compound & case & theory & remark & result \\
\hline
HBr/NiO(100) adsorption system with a bare substrate & coverage 0.73 per nm², reacted: split into Br (on Ni) and H (on O), 1 Br-H bond opened & r2SCAN+rVV10 & no Hubbard U & net Bader charge of the original adsorbate species -0.05 e; vacuum level shift ΔE$_{vac}$ due to adsorption 0.81 eV; magnitude of the net Hirshfeld spin moment on the adsorbate 0.07 Bohr magnetons \\
the reaction Al(C2H5)(dmap)* → Al(dmap)* + C2H5* on Al-terminated Ni2Al3(10-11) & dmap: 1-dimethylamino-2-propoxide & optB88-vdW//rev-vdW-DF2 & this method puts whole depositions too far uphill & ΔE of reaction with adsorbates at infinite separation -0.05 eV \\